Simulation summary

compound	system	functional	remark	E_bind of Se (isolated-atom reference, positive = stable against loss of the atom), EF at the amorphous InGaZnO4 CBM [eV]
O vacancy with added Se near the amorphous SiO2/amorphous InGaZnO4 interface (model 2)	z = 1.2 Å into amorphous InGaZnO4, with z = 0 at interface 1	r2SCAN	one site in one model; the defect moves or rebonds away from this site; a nearby site is lower; a lower structure may be missing; not checked against measurements	3.85